[DFT (PBEsol)] tetragonal ThIr2Be2 (I4/mmm, tetragonal): magnetization M = 0.00 μB per atom
[r2SCAN meta-GGA] monoclinic NaHTe (P21/m, monoclinic): magnetization M = 0.00 μB per atom
[r2SCAN meta-GGA] hexagonal NaBaTl7 (P-6m2, hexagonal), wavelength: 633, thickness: 10: lowest principal plasma energy = 3.07 eV, principal plasma energy ratio ħω_p,mid/ħω_p,max = 0.98, R at 633 nm = 73 %, −ε1/ε2 at 633 nm = 0.77, color coordinate L* = 89, red–green coordinate a* = -1
[r2SCAN meta-GGA] InSbSe3 (R3m): theoretical density = 5.74 g cm⁻³, energy relative to competing phases = 21 meV per atom, E_coh = 2.98 eV atom⁻¹ [experimental value: InSbSe3 (α, orthorhombic): density 6.07 g/cm³]
[r2SCAN meta-GGA] orthorhombic LiPd2B (Amm2, orthorhombic): theoretical density = 7.98 g cm⁻³, E_coh = 4.20 eV atom⁻¹, density of states at the Fermi level = 0.295 per eV per atom
[r²SCAN, on the structure from HSE06] trigonal La4O5Te (P-3m1, trigonal): optical relative permittivity at the r²SCAN level = 5.38
[linear response in PBEsol] LiRh2P (Fm-3m): dimensionless e-ph coupling constant = 0.28
[r²SCAN+rVV10] tetragonal NaB3O5 (I-42d, tetragonal): min. optical phonon freq. (Γ point) = 83 cm-1, highest Γ-point phonon frequency including LO–TO splitting = 1493 cm-1
[r2SCAN meta-GGA] tetragonal PdCd3 (I4/mmm, tetragonal): integrated solar absorptance A_sol of an optically flat surface = 27 %, −ε1/ε2 at 300 nm = 0.71, R at 300 nm = 55 %, visible light transmission (VLT) at 10 nm film thickness = 27 %, reflectance difference between polarizations at 300 nm = 0 points
[DD-RSH-CAM] triclinic Li2Si6O13 (P-1, triclinic): computed energy gap = 10.40 eV
[r2SCAN meta-GGA] rhombohedral CoMnN2 (R-3m, rhombohedral): magnetization M = 0.00 μB per atom
[r²SCAN+rVV10] hexagonal TlNbS2 (P-6m2, hexagonal): integrated solar absorptance A_sol of an optically flat surface = 60 %, −ε1/ε2 at 633 nm = 0.00, R at 633 nm = 35 %
[r2SCAN meta-GGA] trigonal Rb2ScInO4 (P-3m1, trigonal): magnetization M = 0.00 μB per atom
[r²SCAN+rVV10] rhombohedral InI3 (R-3, rhombohedral): mean atomic volume = 39.0 Å3/atom
[r2SCAN meta-GGA] Cu3S2 (Pn-3m): lowest principal plasma energy = 3.89 eV, integrated solar absorptance A_sol of an optically flat surface = 58 %, visible light transmission (VLT) at 200 nm film thickness = 15 %, R at 633 nm = 7 %, −ε1/ε2 at 633 nm = 0.00, reflectance difference between polarizations at 633 nm = 0 points
[r2SCAN meta-GGA] OsAsP (Pmn21): theoretical density = 10.31 g cm⁻³, energy relative to competing phases = 3 meV per atom, E_coh = 5.23 eV atom⁻¹
[r2SCAN meta-GGA] ZrTiGeO6 (P312): mean atomic volume = 10.8 Å3/atom
[HSE06 hybrid DFT] orthorhombic AgHgAlSe3 (C2221, orthorhombic): computed direct band gap = 1.95 eV
[r²SCAN+rVV10 with independent particles and r²SCAN+rVV10's gap, where absorption reaches 1 per μm] ilmenite CdSnO3 (remark: by direct transitions alone, 0.55 eV above the indirect gap): threshold energy hν for an absorption coefficient of 1 per micron = 2.35 eV
[RPBE against the same mixture] cubic TbMgNiH4 (P213, cubic), compare: mixture: RPBE energy relative to the mixture of competing phases = 103 meV per atom
[r2SCAN meta-GGA] K2SeF6 (P-3m1): theoretical density = 3.35 g cm⁻³, energy relative to competing phases = 12 meV per atom, E_coh = 3.44 eV atom⁻¹
[a fit to the RPA's screening (on r²SCAN's bands)] triclinic Ga4P4Se3S13 (P1, triclinic): inverse range of the dielectric screening = 1.23 Å⁻¹
[r2SCAN meta-GGA] orthorhombic Fe2Co2BeB4 (Immm, orthorhombic): formation energy = -0.21 eV atom⁻¹
[time-dependent LDA] hexagonal CsMgCl3 (P63/mmc, hexagonal): TDDFT principal electron energy-loss peak position = 21.3 eV